Relaxed structures from a DFT study of the etch step (*N)HfF3 + HF(g) + H2O(g) → *NH + HfF4(g) + H2O(g) (HF breaking the last Hf-N back bond, with H2O as the proton's relay; once the site has reacted with 2 HF; Hf in place of the reacting Si atom; the site also has a dative bond to *NH2) on β-Si3N4(0001) with 6.0 NH2 and 6.0 NH per nm²

They can include metastable forms, forms that only their symmetry keeps from distorting, and reference structures, such as a clean host or a free molecule. Many lattices were held, and may come from another functional. Learned potentials proposed many of the starting structures, and made any amorphous part.

A slab (3 F, 45 H, 1 Hf, 68 N and 44 Si atoms), relaxed in r2SCAN+rVV10 with the first 60 atoms held:
161
Lattice="13.1581 0 0 -6.5791 11.3953 0 0 0 27.5" pbc="T T F"
H 10.907 0.976 6
H 6.859 1.361 6
H 1.971 1.461 6
H 4.328 4.775 6
H 0.28 5.159 6
H 8.55 5.26 6
H -2.251 8.573 6
H 6.859 8.958 6
H 1.971 9.058 6
H 4.546 1.866 6.36
H -0.657 2.727 6.36
H 9.269 3.005 6.359
H -2.033 5.664 6.36
H 5.922 6.525 6.36
H 2.689 6.803 6.359
H 4.546 9.463 6.36
H -0.657 10.323 6.36
H -3.89 10.602 6.359
N 8.772 0 7.197
Si 10.487 0.212 7.197
Si 7.731 1.379 7.197
Si 1.52 2.207 7.197
N -0.203 2.392 7.197
N 4.609 2.426 7.197
N 8.752 2.779 7.197
N 2.193 3.798 7.197
Si 3.908 4.011 7.197
Si 1.152 5.177 7.197
Si 8.099 6.006 7.197
N -1.97 6.225 7.197
N 6.376 6.191 7.197
N 2.173 6.577 7.197
N -4.386 7.597 7.197
Si -2.672 7.809 7.197
Si 7.731 8.975 7.197
Si 1.52 9.804 7.197
N -0.203 9.989 7.197
N 4.609 10.023 7.197
N -4.406 10.375 7.197
N 4.386 0 8.649
N 10.985 1.02 8.649
N 1.97 1.372 8.649
N 6.783 1.406 8.649
Si 5.059 1.591 8.649
Si -1.152 2.42 8.649
Si 9.251 3.586 8.649
N -2.193 3.799 8.649
N 4.406 4.818 8.649
N 0.203 5.205 8.649
N 8.549 5.171 8.649
Si -1.52 5.389 8.649
Si 5.427 6.218 8.649
Si 2.672 7.384 8.649
N 4.386 7.597 8.649
N -2.173 8.617 8.649
N 1.97 8.969 8.649
N 6.782 9.003 8.649
Si 5.059 9.188 8.649
Si -1.152 10.017 8.649
Si -3.908 11.183 8.649
N 8.774 0.005 10.121
Si 10.493 0.2 10.105
Si 7.737 1.392 10.1
Si 1.515 2.219 10.089
N -0.218 2.402 10.109
N 4.625 2.416 10.091
N 8.769 2.792 10.098
N 2.197 3.807 10.136
Si 3.921 3.998 10.107
Si 1.163 5.189 10.095
Si 8.085 6.004 10.099
N -1.959 6.206 10.097
N 6.36 6.186 10.093
N 2.175 6.597 10.1
N 8.774 7.59 10.123
Si -2.666 7.796 10.103
Si 7.74 8.978 10.101
Si 1.505 9.812 10.097
N -0.218 9.987 10.094
N 4.623 10.012 10.097
N -4.394 10.374 10.093
N 2.007 1.353 11.459
N 6.788 1.424 11.546
N 1.958 8.987 11.548
N 10.985 0.998 11.573
Si 5.066 1.577 11.551
Si -1.163 2.402 11.559
Si 9.247 3.6 11.56
N 4.411 4.8 11.561
N 0.216 5.199 11.556
N 8.549 5.178 11.551
Si -1.507 5.389 11.561
Si 5.416 6.203 11.556
Si 2.669 7.422 11.553
N 4.387 7.597 11.645
N -2.167 8.591 11.556
N 6.802 8.998 11.553
Si 5.088 9.18 11.554
Si -1.161 9.993 11.56
Si -3.903 11.183 11.553
N -2.179 3.791 11.687
N -2.184 11.379 11.655
H 2.245 2 12.211
H 0.258 1.33 12.948
N 4.541 2.438 12.927
N 8.736 2.724 12.934
N 6.435 6.222 12.923
N -0.164 9.974 12.944
N 4.587 10.052 12.938
N -4.476 10.377 12.943
Si 10.438 0.191 13.027
Si 7.7 1.36 13.011
Si 3.916 4.03 13.044
Si 1.199 5.183 12.971
Si 8.122 6.024 13.006
N -2.025 6.239 12.95
N 2.148 6.594 12.96
Si -2.672 7.837 13.034
Si 7.723 8.973 13.03
Si 1.527 9.796 13.019
N -0.221 2.235 13.069
N 2.16 11.392 13.134
N -4.377 7.61 13.17
N 2.231 3.873 13.261
H 4.141 1.809 13.619
H -2.556 5.622 13.573
H 2.938 6.498 13.605
H 6.08 6.87 13.627
H 4.213 9.415 13.643
H -0.529 10.618 13.645
H -1.002 2.072 13.724
H 9.451 2.753 13.655
H -3.921 10.585 13.768
H -0.775 5.245 14.318
N 6.719 1.291 14.422
N 4.417 4.92 14.432
N 0.204 5 14.442
N 8.692 5.186 14.412
N -2.229 8.707 14.446
N 6.731 8.866 14.441
N 2.127 9.02 14.436
N 10.806 0.997 14.508
H 6.045 2.022 14.598
H 8.321 4.26 14.575
H 5.399 5.089 14.591
H 1.849 8.072 14.635
H -1.252 8.862 14.644
H 6.101 9.633 14.627
F 2.365 1.349 14.752
Hf 1.238 2.928 14.847
H 11.659 0.94 15.051
H 10.026 1.104 15.14
H 0.552 5.587 15.198
H 7.156 0.963 15.272
H 3.921 4.694 15.287
H 8.664 5.739 15.26
H -2.75 8.475 15.281
H 7.24 8.615 15.279
H 2.162 9.592 15.268
F -0.269 2.222 15.9
F 2.141 3.874 16.276

A slab (4 F, 48 H, 1 Hf, 68 N, 1 O and 44 Si atoms), relaxed in r2SCAN+rVV10 with the first 60 atoms held:
166
Lattice="13.1581 0 0 -6.5791 11.3953 0 0 0 27.5" pbc="T T F"
H 10.907 0.976 6
H 6.859 1.361 6
H 1.971 1.461 6
H 4.328 4.775 6
H 0.28 5.159 6
H 8.55 5.26 6
H -2.251 8.573 6
H 6.859 8.958 6
H 1.971 9.058 6
H 4.546 1.866 6.36
H -0.657 2.727 6.36
H 9.269 3.005 6.359
H -2.033 5.664 6.36
H 5.922 6.525 6.36
H 2.689 6.803 6.359
H 4.546 9.463 6.36
H -0.657 10.323 6.36
H -3.89 10.602 6.359
N 8.772 0 7.197
Si 10.487 0.212 7.197
Si 7.731 1.379 7.197
Si 1.52 2.207 7.197
N -0.203 2.392 7.197
N 4.609 2.426 7.197
N 8.752 2.779 7.197
N 2.193 3.798 7.197
Si 3.908 4.011 7.197
Si 1.152 5.177 7.197
Si 8.099 6.006 7.197
N -1.97 6.225 7.197
N 6.376 6.191 7.197
N 2.173 6.577 7.197
N -4.386 7.597 7.197
Si -2.672 7.809 7.197
Si 7.731 8.975 7.197
Si 1.52 9.804 7.197
N -0.203 9.989 7.197
N 4.609 10.023 7.197
N -4.406 10.375 7.197
N 4.386 0 8.649
N 10.985 1.02 8.649
N 1.97 1.372 8.649
N 6.783 1.406 8.649
Si 5.059 1.591 8.649
Si -1.152 2.42 8.649
Si 9.251 3.586 8.649
N -2.193 3.799 8.649
N 4.406 4.818 8.649
N 0.203 5.205 8.649
N 8.549 5.171 8.649
Si -1.52 5.389 8.649
Si 5.427 6.218 8.649
Si 2.672 7.384 8.649
N 4.386 7.597 8.649
N -2.173 8.617 8.649
N 1.97 8.969 8.649
N 6.782 9.003 8.649
Si 5.059 9.188 8.649
Si -1.152 10.017 8.649
Si -3.908 11.183 8.649
N 8.774 0.004 10.123
Si 10.491 0.197 10.096
Si 7.737 1.393 10.103
Si 1.514 2.212 10.087
N -0.218 2.401 10.093
N 4.637 2.415 10.098
N 8.76 2.795 10.098
N 2.199 3.8 10.147
Si 3.923 3.993 10.107
Si 1.164 5.185 10.104
Si 8.085 6.006 10.106
N -1.942 6.22 10.096
N 6.359 6.192 10.09
N 2.17 6.597 10.101
N -4.383 7.592 10.12
Si -2.665 7.799 10.104
Si 7.74 8.978 10.102
Si 1.505 9.81 10.099
N -0.218 9.982 10.097
N 4.624 10.015 10.098
N -4.39 10.371 10.094
N 2.033 1.345 11.449
Si -1.202 2.427 11.52
Si 5.41 6.218 11.546
N 10.991 1.006 11.558
N 6.803 1.415 11.561
Si 5.081 1.569 11.559
Si 9.234 3.619 11.556
N -2.198 3.813 11.612
N 4.399 4.812 11.559
N 0.228 5.175 11.578
N 8.531 5.19 11.565
Si -1.5 5.389 11.551
Si 2.664 7.421 11.554
N 4.38 7.609 11.642
N -2.162 8.585 11.565
N 1.959 8.99 11.555
N 6.804 9.018 11.559
Si 5.09 9.189 11.559
Si -1.152 9.985 11.569
Si -3.893 11.17 11.555
N -2.175 11.37 11.663
H 2.341 1.972 12.19
H 0.677 2.86 12.783
H 0.182 1.374 12.947
N -0.186 2.328 12.946
N 4.555 2.437 12.926
N 8.777 2.718 12.929
N -2.019 6.232 12.944
N 6.407 6.227 12.913
N 4.592 10.065 12.949
Si 10.458 0.217 13.001
Si 7.724 1.378 13.031
Si 3.976 4.036 13.047
Si 1.171 5.19 13.033
Si 8.089 6.026 13.043
N 2.159 6.571 12.955
Si -2.679 7.818 13.036
Si 7.726 8.965 13.038
Si 1.541 9.806 13.027
N -0.15 9.987 12.953
N -4.467 10.385 12.973
N 8.767 0.006 13.157
N -4.377 7.605 13.15
N 2.257 3.878 13.283
H -2.357 5.554 13.627
H 2.936 6.502 13.616
H 6.042 6.845 13.636
H 4.161 9.427 13.623
H -0.509 10.644 13.647
H 4.173 1.845 13.666
H 9.34 2.989 13.734
H -3.778 10.434 13.723
H 2.125 3.323 14.13
N 6.755 1.306 14.445
N 0.139 5.01 14.435
H -0.636 5.668 14.435
N -2.244 8.696 14.443
N 6.743 8.837 14.441
N 2.146 9.015 14.436
N 11.024 0.973 14.507
N 4.443 4.904 14.46
N 8.345 5.242 14.542
H 6.035 1.992 14.617
H 7.916 4.328 14.626
H 5.422 5.084 14.635
H 1.842 8.07 14.622
H -1.272 8.894 14.63
H 0.708 0.306 14.666
F 10.887 3.762 14.735
H 6.047 9.528 14.669
H 10.243 1.36 15.034
H 9.249 5.2 14.993
H 11.391 0.239 15.112
O 0.709 1.094 15.223
F 3.034 1.657 15.197
Hf -0.621 2.719 15.218
H 7.215 1.027 15.301
H 2.037 1.4 15.294
H 3.986 4.57 15.302
H 0.678 5.128 15.292
H 7.176 8.439 15.263
H -2.752 8.464 15.286
H 2.118 9.578 15.277
F 0.778 3.447 16.373
F 11.543 2.176 16.786

A slab (4 F, 48 H, 1 Hf, 68 N, 1 O and 44 Si atoms), relaxed in r2SCAN+rVV10 with the first 60 atoms held:
166
Lattice="13.1581 0 0 -6.5791 11.3953 0 0 0 27.5" pbc="T T F"
H 10.907 0.976 6
H 6.859 1.361 6
H 1.971 1.461 6
H 4.328 4.775 6
H 0.28 5.159 6
H 8.55 5.26 6
H -2.251 8.573 6
H 6.859 8.958 6
H 1.971 9.058 6
H 4.546 1.866 6.36
H -0.657 2.727 6.36
H 9.269 3.005 6.359
H -2.033 5.664 6.36
H 5.922 6.525 6.36
H 2.689 6.803 6.359
H 4.546 9.463 6.36
H -0.657 10.323 6.36
H -3.89 10.602 6.359
N 8.772 0 7.197
Si 10.487 0.212 7.197
Si 7.731 1.379 7.197
Si 1.52 2.207 7.197
N -0.203 2.392 7.197
N 4.609 2.426 7.197
N 8.752 2.779 7.197
N 2.193 3.798 7.197
Si 3.908 4.011 7.197
Si 1.152 5.177 7.197
Si 8.099 6.006 7.197
N -1.97 6.225 7.197
N 6.376 6.191 7.197
N 2.173 6.577 7.197
N -4.386 7.597 7.197
Si -2.672 7.809 7.197
Si 7.731 8.975 7.197
Si 1.52 9.804 7.197
N -0.203 9.989 7.197
N 4.609 10.023 7.197
N -4.406 10.375 7.197
N 4.386 0 8.649
N 10.985 1.02 8.649
N 1.97 1.372 8.649
N 6.783 1.406 8.649
Si 5.059 1.591 8.649
Si -1.152 2.42 8.649
Si 9.251 3.586 8.649
N -2.193 3.799 8.649
N 4.406 4.818 8.649
N 0.203 5.205 8.649
N 8.549 5.171 8.649
Si -1.52 5.389 8.649
Si 5.427 6.218 8.649
Si 2.672 7.384 8.649
N 4.386 7.597 8.649
N -2.173 8.617 8.649
N 1.97 8.969 8.649
N 6.782 9.003 8.649
Si 5.059 9.188 8.649
Si -1.152 10.017 8.649
Si -3.908 11.183 8.649
N 8.774 0.005 10.124
Si 10.49 0.198 10.097
Si 7.736 1.394 10.104
Si 1.516 2.212 10.086
N -0.216 2.4 10.091
N 4.638 2.416 10.097
N 8.761 2.795 10.099
N 2.198 3.802 10.149
Si 3.923 3.994 10.108
Si 1.163 5.186 10.104
Si 8.085 6.006 10.107
N -1.943 6.218 10.095
N 6.358 6.19 10.091
N 2.17 6.598 10.102
N -4.383 7.591 10.12
Si -2.665 7.799 10.105
Si 7.74 8.977 10.102
Si 1.504 9.811 10.099
N -0.218 9.983 10.096
N 4.623 10.014 10.099
N -4.39 10.37 10.092
N 2.041 1.347 11.445
Si -1.199 2.426 11.518
Si 5.409 6.218 11.548
N 10.991 1.006 11.56
N 6.803 1.419 11.561
Si 5.08 1.57 11.56
Si 9.235 3.618 11.557
N -2.196 3.811 11.616
N 4.396 4.814 11.561
N 0.228 5.177 11.578
N 8.533 5.19 11.566
Si -1.501 5.389 11.551
Si 2.664 7.423 11.554
N 4.38 7.611 11.646
N -2.162 8.584 11.565
N 1.961 8.992 11.554
N 6.803 9.012 11.558
Si 5.09 9.19 11.561
Si -1.153 9.985 11.569
Si -3.892 11.17 11.553
N -2.174 11.371 11.66
H 2.348 1.969 12.191
H 0.688 2.862 12.772
H 0.21 1.368 12.92
N -0.169 2.318 12.931
N 4.548 2.437 12.925
N 8.777 2.719 12.932
N -2.022 6.232 12.942
N 6.409 6.221 12.915
Si 10.457 0.221 13.004
Si 7.722 1.378 13.032
Si 3.972 4.035 13.047
Si 1.168 5.195 13.035
Si 8.092 6.026 13.044
N 2.155 6.576 12.956
Si -2.679 7.821 13.04
Si 7.727 8.966 13.037
Si 1.54 9.808 13.025
N -0.151 9.986 12.951
N 4.593 10.069 12.954
N -4.476 10.385 12.96
N 8.766 0.007 13.159
N -4.378 7.606 13.153
N 2.252 3.882 13.294
H 4.137 1.834 13.644
H -2.368 5.556 13.623
H 2.934 6.507 13.616
H 6.041 6.831 13.643
H 4.152 9.43 13.621
H -0.514 10.641 13.645
H 9.347 2.986 13.733
H -3.845 10.525 13.749
H 2.112 3.364 14.164
N 6.746 1.305 14.437
N 0.13 5.017 14.436
H -0.648 5.672 14.427
N -2.235 8.682 14.448
N 6.748 8.846 14.444
N 2.148 9.017 14.435
N 11.015 0.985 14.516
N 4.442 4.905 14.459
N 8.363 5.245 14.541
H 6.007 1.971 14.603
H 7.979 4.313 14.635
H 5.423 5.067 14.642
H 1.841 8.073 14.623
H 0.549 0.177 14.663
H -1.272 8.898 14.65
H 6.023 9.511 14.657
F 10.913 3.726 14.754
F 3.005 1.318 15.01
H 10.233 1.412 15.009
H 9.25 5.272 15.023
H 11.333 0.246 15.143
O 0.654 0.98 15.187
H 1.979 1.173 15.156
Hf -0.575 2.69 15.189
H 7.166 0.977 15.294
H 3.969 4.595 15.302
H 0.671 5.144 15.289
H -2.788 8.544 15.28
H 7.178 8.457 15.271
H 2.123 9.582 15.275
F 0.991 3.343 16.177
F 11.675 2.212 16.824

A slab (4 F, 48 H, 1 Hf, 68 N, 1 O and 44 Si atoms), relaxed in r2SCAN+rVV10 with the first 60 atoms held:
166
Lattice="13.1581 0 0 -6.5791 11.3953 0 0 0 27.5" pbc="T T F"
H 10.907 0.976 6
H 6.859 1.361 6
H 1.971 1.461 6
H 4.328 4.775 6
H 0.28 5.159 6
H 8.55 5.26 6
H -2.251 8.573 6
H 6.859 8.958 6
H 1.971 9.058 6
H 4.546 1.866 6.36
H -0.657 2.727 6.36
H 9.269 3.005 6.359
H -2.033 5.664 6.36
H 5.922 6.525 6.36
H 2.689 6.803 6.359
H 4.546 9.463 6.36
H -0.657 10.323 6.36
H -3.89 10.602 6.359
N 8.772 0 7.197
Si 10.487 0.212 7.197
Si 7.731 1.379 7.197
Si 1.52 2.207 7.197
N -0.203 2.392 7.197
N 4.609 2.426 7.197
N 8.752 2.779 7.197
N 2.193 3.798 7.197
Si 3.908 4.011 7.197
Si 1.152 5.177 7.197
Si 8.099 6.006 7.197
N -1.97 6.225 7.197
N 6.376 6.191 7.197
N 2.173 6.577 7.197
N -4.386 7.597 7.197
Si -2.672 7.809 7.197
Si 7.731 8.975 7.197
Si 1.52 9.804 7.197
N -0.203 9.989 7.197
N 4.609 10.023 7.197
N -4.406 10.375 7.197
N 4.386 0 8.649
N 10.985 1.02 8.649
N 1.97 1.372 8.649
N 6.783 1.406 8.649
Si 5.059 1.591 8.649
Si -1.152 2.42 8.649
Si 9.251 3.586 8.649
N -2.193 3.799 8.649
N 4.406 4.818 8.649
N 0.203 5.205 8.649
N 8.549 5.171 8.649
Si -1.52 5.389 8.649
Si 5.427 6.218 8.649
Si 2.672 7.384 8.649
N 4.386 7.597 8.649
N -2.173 8.617 8.649
N 1.97 8.969 8.649
N 6.782 9.003 8.649
Si 5.059 9.188 8.649
Si -1.152 10.017 8.649
Si -3.908 11.183 8.649
N 8.774 0.007 10.127
Si 10.49 0.198 10.098
Si 7.738 1.399 10.105
Si 1.518 2.213 10.085
N -0.216 2.397 10.093
N 4.642 2.421 10.095
N 8.764 2.798 10.102
N 2.198 3.803 10.147
Si 3.922 3.994 10.107
Si 1.161 5.186 10.105
Si 8.087 6.006 10.108
N -1.946 6.216 10.095
N 6.358 6.189 10.093
N 2.166 6.599 10.102
N 8.773 7.592 10.121
Si -2.665 7.8 10.107
Si 7.737 8.977 10.104
Si 1.504 9.813 10.097
N -0.216 9.982 10.094
N 4.618 10.012 10.097
N -4.388 10.366 10.088
N 2.056 1.351 11.438
Si -1.191 2.42 11.524
Si 5.405 6.214 11.546
Si -3.876 11.174 11.537
N 10.997 0.999 11.567
N 6.809 1.436 11.565
Si 5.085 1.575 11.557
Si 9.239 3.622 11.562
N -2.19 3.806 11.624
N 4.392 4.81 11.563
N 0.224 5.174 11.579
N 8.536 5.194 11.57
Si -1.505 5.39 11.553
Si 2.654 7.422 11.554
N 4.372 7.603 11.646
N -2.163 8.585 11.565
N 1.956 8.994 11.556
N 6.795 9.013 11.561
Si 5.083 9.182 11.555
Si -1.154 9.984 11.564
N -2.161 11.378 11.639
H 2.364 1.969 12.185
H 0.705 2.831 12.781
H 0.217 1.333 12.928
N -0.154 2.288 12.933
N 4.537 2.429 12.928
N 8.78 2.731 12.945
N -2.029 6.237 12.936
N 6.413 6.219 12.908
N -0.155 10.003 12.95
N -4.446 10.381 12.928
Si 10.459 0.211 13.006
Si 7.725 1.389 13.037
Si 3.966 4.029 13.048
Si 1.156 5.194 13.04
Si 8.1 6.044 13.044
N 2.142 6.578 12.958
Si 7.732 8.996 13.04
Si 1.532 9.816 13.022
N 4.559 10.041 12.95
Si -2.683 7.824 13.054
N 8.766 0.014 13.164
N -4.388 7.628 13.15
N 2.251 3.89 13.304
H 4.11 1.813 13.629
H -2.396 5.575 13.622
H 2.919 6.515 13.618
H 4.044 9.411 13.575
H -0.509 10.677 13.63
H 9.407 2.95 13.72
H 5.98 6.691 13.693
H -4.054 10.794 13.774
H 2.101 3.393 14.186
N 6.736 1.306 14.432
N 0.112 5.005 14.437
H -0.671 5.655 14.433
N 2.138 9.018 14.433
N 11.029 0.945 14.531
N 4.464 4.89 14.462
N 8.434 5.3 14.541
N -2.172 8.507 14.533
N 6.822 9.067 14.501
H 5.849 9.33 14.476
H 5.993 1.972 14.583
H 1.816 8.078 14.611
H -1.223 8.848 14.591
H 8.283 4.315 14.69
H 5.454 4.95 14.667
F 2.946 1.019 14.846
F 10.925 3.645 14.764
H 10.25 1.371 15.032
H -2.798 9.122 15.034
H -6.157 11.353 14.97
H 11.331 0.182 15.136
H 1.865 0.98 15.074
H 9.168 5.646 15.141
O 0.627 0.876 15.202
Hf -0.555 2.635 15.182
H 7.024 8.383 15.216
H 7.145 0.986 15.297
H 3.957 4.61 15.296
H 0.653 5.139 15.289
H 2.085 9.579 15.274
F 1.111 3.259 16.028
F 11.755 2.203 16.857

A slab (4 F, 48 H, 1 Hf, 68 N, 1 O and 44 Si atoms), relaxed in r2SCAN+rVV10 with the first 60 atoms held:
166
Lattice="13.1581 0 0 -6.5791 11.3953 0 0 0 27.5" pbc="T T F"
H 10.907 0.976 6
H 6.859 1.361 6
H 1.971 1.461 6
H 4.328 4.775 6
H 0.28 5.159 6
H 8.55 5.26 6
H -2.251 8.573 6
H 6.859 8.958 6
H 1.971 9.058 6
H 4.546 1.866 6.36
H -0.657 2.727 6.36
H 9.269 3.005 6.359
H -2.033 5.664 6.36
H 5.922 6.525 6.36
H 2.689 6.803 6.359
H 4.546 9.463 6.36
H -0.657 10.323 6.36
H -3.89 10.602 6.359
N 8.772 0 7.197
Si 10.487 0.212 7.197
Si 7.731 1.379 7.197
Si 1.52 2.207 7.197
N -0.203 2.392 7.197
N 4.609 2.426 7.197
N 8.752 2.779 7.197
N 2.193 3.798 7.197
Si 3.908 4.011 7.197
Si 1.152 5.177 7.197
Si 8.099 6.006 7.197
N -1.97 6.225 7.197
N 6.376 6.191 7.197
N 2.173 6.577 7.197
N -4.386 7.597 7.197
Si -2.672 7.809 7.197
Si 7.731 8.975 7.197
Si 1.52 9.804 7.197
N -0.203 9.989 7.197
N 4.609 10.023 7.197
N -4.406 10.375 7.197
N 4.386 0 8.649
N 10.985 1.02 8.649
N 1.97 1.372 8.649
N 6.783 1.406 8.649
Si 5.059 1.591 8.649
Si -1.152 2.42 8.649
Si 9.251 3.586 8.649
N -2.193 3.799 8.649
N 4.406 4.818 8.649
N 0.203 5.205 8.649
N 8.549 5.171 8.649
Si -1.52 5.389 8.649
Si 5.427 6.218 8.649
Si 2.672 7.384 8.649
N 4.386 7.597 8.649
N -2.173 8.617 8.649
N 1.97 8.969 8.649
N 6.782 9.003 8.649
Si 5.059 9.188 8.649
Si -1.152 10.017 8.649
Si -3.908 11.183 8.649
N 8.778 0.008 10.125
Si 10.497 0.201 10.103
Si 7.74 1.395 10.1
Si 1.506 2.205 10.093
N -0.222 2.395 10.111
N 4.635 2.417 10.096
N 8.76 2.796 10.097
N 2.194 3.795 10.145
Si 3.914 3.992 10.103
Si 1.161 5.182 10.102
Si 8.089 6.004 10.108
N -1.949 6.213 10.095
N 6.359 6.189 10.09
N 2.169 6.595 10.097
N -4.384 7.592 10.124
Si -2.664 7.796 10.103
Si 7.74 8.979 10.1
Si 1.507 9.816 10.096
N -0.215 9.985 10.094
N 4.623 10.015 10.096
N -4.388 10.368 10.085
N 2.023 1.332 11.454
Si 5.082 1.565 11.547
Si 5.398 6.215 11.533
Si 2.66 7.428 11.542
N 1.957 8.996 11.55
Si -3.888 11.163 11.545
N 10.997 0.995 11.573
N 6.802 1.412 11.555
Si -1.181 2.41 11.568
Si 9.24 3.613 11.557
N -2.192 3.799 11.617
N 4.388 4.808 11.559
N 0.225 5.18 11.572
N 8.535 5.186 11.567
Si -1.503 5.379 11.551
N 4.376 7.609 11.633
N -2.153 8.578 11.561
N 6.8 9.02 11.559
Si 5.084 9.189 11.558
Si -1.15 9.982 11.564
N -2.17 11.371 11.657
H 2.299 1.957 12.209
N 4.549 2.439 12.919
N 8.754 2.726 12.93
H 0.663 2.83 12.899
N -2.018 6.226 12.94
N 6.403 6.224 12.891
N 2.154 6.589 12.942
N -4.402 10.321 12.933
Si 10.459 0.22 13.023
Si 7.724 1.376 13.022
Si 3.955 4.037 13.046
Si 1.165 5.209 13.025
Si 8.082 6.017 13.043
Si -2.674 7.807 13.03
Si 7.745 8.949 13.021
Si 1.537 9.807 13.024
N -0.153 9.985 12.952
N 4.564 10.045 12.954
N -0.224 2.344 13.054
N 8.762 0.006 13.17
H 0.095 1.382 13.218
N -4.372 7.585 13.153
N 2.25 3.902 13.289
H -2.35 5.553 13.633
H 2.921 6.544 13.614
H 4.063 9.415 13.588
H -0.52 10.632 13.648
H 4.281 1.814 13.673
H 9.373 2.938 13.714
H 5.957 6.663 13.687
H -3.708 10.346 13.678
H 2.026 3.374 14.141
N 6.73 1.316 14.432
N 0.146 5.082 14.431
N -2.238 8.684 14.446
N 2.142 9.009 14.433
N 10.994 1.013 14.504
N 4.477 4.871 14.466
H -0.599 5.77 14.467
N 6.84 8.955 14.496
H 5.871 9.238 14.484
H 6.129 2.104 14.629
F 10.675 3.843 14.644
H 7.99 4.29 14.598
N 8.277 5.261 14.565
H 1.81 8.078 14.636
H -1.258 8.848 14.627
H 5.462 4.939 14.687
H 11.727 0.448 14.949
H 9.157 5.325 15.059
H 7.004 8.178 15.124
H -5.955 10.674 15.099
O 0.464 0.247 15.152
H 10.231 1.04 15.176
H 7.194 1.005 15.275
Hf -0.845 2.956 15.334
H 3.939 4.66 15.298
H 0.676 5.167 15.296
H -2.719 8.388 15.287
H 2.154 9.582 15.268
F 1.137 2.741 15.557
H 1.071 0.64 15.788
F -0.868 4.355 16.685
F 11.833 1.801 16.813

A slab (4 F, 48 H, 1 Hf, 68 N, 1 O and 44 Si atoms), relaxed in r2SCAN+rVV10 with the first 60 atoms held:
166
Lattice="13.1581 0 0 -6.5791 11.3953 0 0 0 27.5" pbc="T T F"
H 10.907 0.976 6
H 6.859 1.361 6
H 1.971 1.461 6
H 4.328 4.775 6
H 0.28 5.159 6
H 8.55 5.26 6
H -2.251 8.573 6
H 6.859 8.958 6
H 1.971 9.058 6
H 4.546 1.866 6.36
H -0.657 2.727 6.36
H 9.269 3.005 6.359
H -2.033 5.664 6.36
H 5.922 6.525 6.36
H 2.689 6.803 6.359
H 4.546 9.463 6.36
H -0.657 10.323 6.36
H -3.89 10.602 6.359
N 8.772 0 7.197
Si 10.487 0.212 7.197
Si 7.731 1.379 7.197
Si 1.52 2.207 7.197
N -0.203 2.392 7.197
N 4.609 2.426 7.197
N 8.752 2.779 7.197
N 2.193 3.798 7.197
Si 3.908 4.011 7.197
Si 1.152 5.177 7.197
Si 8.099 6.006 7.197
N -1.97 6.225 7.197
N 6.376 6.191 7.197
N 2.173 6.577 7.197
N -4.386 7.597 7.197
Si -2.672 7.809 7.197
Si 7.731 8.975 7.197
Si 1.52 9.804 7.197
N -0.203 9.989 7.197
N 4.609 10.023 7.197
N -4.406 10.375 7.197
N 4.386 0 8.649
N 10.985 1.02 8.649
N 1.97 1.372 8.649
N 6.783 1.406 8.649
Si 5.059 1.591 8.649
Si -1.152 2.42 8.649
Si 9.251 3.586 8.649
N -2.193 3.799 8.649
N 4.406 4.818 8.649
N 0.203 5.205 8.649
N 8.549 5.171 8.649
Si -1.52 5.389 8.649
Si 5.427 6.218 8.649
Si 2.672 7.384 8.649
N 4.386 7.597 8.649
N -2.173 8.617 8.649
N 1.97 8.969 8.649
N 6.782 9.003 8.649
Si 5.059 9.188 8.649
Si -1.152 10.017 8.649
Si -3.908 11.183 8.649
N 8.777 0.007 10.119
Si 10.495 0.201 10.101
Si 7.741 1.395 10.099
Si 1.506 2.206 10.092
N -0.223 2.394 10.11
N 4.634 2.417 10.096
N 8.761 2.796 10.098
N 2.194 3.796 10.144
Si 3.914 3.993 10.104
Si 1.16 5.182 10.104
Si 8.088 6.004 10.108
N -1.95 6.212 10.096
N 6.36 6.191 10.091
N 2.17 6.594 10.097
N 8.773 7.593 10.126
Si -2.664 7.795 10.103
Si 7.74 8.981 10.101
Si 1.507 9.815 10.095
N -0.216 9.984 10.094
N 4.622 10.014 10.096
N -4.387 10.369 10.086
N 2.027 1.335 11.451
Si 5.083 1.568 11.546
Si 5.402 6.214 11.537
Si 2.659 7.423 11.544
N 1.955 8.992 11.548
Si -3.884 11.167 11.543
N 10.993 0.994 11.572
N 6.802 1.417 11.553
Si -1.182 2.409 11.568
Si 9.242 3.614 11.558
N -2.19 3.799 11.621
N 4.393 4.808 11.559
N 0.226 5.182 11.573
N 8.536 5.188 11.567
Si -1.501 5.379 11.554
N 4.377 7.607 11.636
N -2.157 8.578 11.561
N 6.8 9.028 11.563
Si 5.083 9.188 11.558
Si -1.152 9.98 11.562
N -2.167 11.373 11.654
H 2.3 1.962 12.205
N 4.557 2.441 12.921
N 8.763 2.722 12.931
H 0.66 2.826 12.898
N -2.02 6.227 12.944
N 6.409 6.224 12.897
N 2.15 6.589 12.944
N -4.393 10.331 12.936
Si 10.446 0.212 13.012
Si 7.723 1.376 13.019
N -0.217 2.32 13.042
Si 3.955 4.037 13.044
Si 1.161 5.207 13.034
Si 8.09 6.02 13.045
Si -2.675 7.809 13.032
Si 7.745 8.963 13.025
Si 1.528 9.8 13.019
N -0.161 9.977 12.952
N 4.557 10.042 12.955
N 2.171 11.394 13.149
H 0.112 1.358 13.171
N -4.376 7.595 13.161
N 2.253 3.9 13.277
H -2.336 5.554 13.643
H 2.913 6.549 13.62
H 4.043 9.411 13.578
H -0.524 10.627 13.648
H 4.296 1.818 13.678
H 9.383 2.942 13.713
H 5.959 6.653 13.697
H -3.676 10.326 13.661
H 2.034 3.377 14.134
N 6.74 1.314 14.437
N 0.154 5.046 14.436
N -2.245 8.696 14.444
N 2.136 9.011 14.433
N 10.947 0.989 14.513
N 4.476 4.87 14.466
H -0.606 5.711 14.512
N 6.831 9.019 14.496
H 5.849 9.255 14.453
H 6.148 2.105 14.65
H 8.027 4.278 14.589
N 8.314 5.249 14.555
H 1.801 8.081 14.642
H -1.266 8.852 14.637
F 10.744 3.744 14.699
H 5.46 4.925 14.694
H -6.048 10.802 15.01
H 11.488 0.336 15.078
O 0.449 0.382 15.126
H 10.133 1.208 15.081
H 9.192 5.317 15.052
H 7.011 8.278 15.161
H 7.213 0.991 15.272
H 3.931 4.661 15.294
H 0.675 5.078 15.31
H -2.744 8.421 15.28
H 2.146 9.589 15.264
Hf -0.779 2.806 15.355
H 1.261 0.71 15.529
F 1.231 2.734 15.545
F -0.743 4.199 16.715
F 11.778 1.7 16.83
